DFT results

formula	symmetry	case	method	remark	surface energy [J/m2]
Sm2Zr2O7	Fd-3m, cubic	(3 3 1) slab	r2SCAN	-	1.28
LaAcAl2O6	P4/mmm, tetragonal	(1 1 0) slab, alt. termination	r2SCAN	may be polar	4.41